SnBeLi₂Se₄ (I-4, tetragonal) | DD-r²SCANH | calculated VBM–CBM gap: 3.29 eV
OsRbOBr₄ (C2/m, monoclinic), on the lattice of KOsOBr4 | DFT (LDA) | calculated VBM–CBM gap: 0.00 eV